At the transition-state theory on rev-vdW-DF2//r2SCAN+rVV10 level, the reaction N-H* + HfI4 → N-HfI3* + HI (first ligand exchange) on β-Si3N4(0001), surface coverage 6.0 NH2 nm⁻² and 6.0 NH nm⁻² (slab model with a 1.50 nm² lateral cell) (remark: r2SCAN+rVV10 missed its lab check on barriers; a lower path may exist; the products lie above the transition state) shows a log10 of the rate constant of crossing the barrier in s⁻¹ (from the adsorbed state, 100 °C) of 6.3, a log10 of the rate constant of crossing the barrier in s⁻¹ (from the adsorbed state, 200 °C) of 7.6 and a log10 of the rate constant of crossing the barrier in s⁻¹ (from the adsorbed state, 300 °C) of 8.4.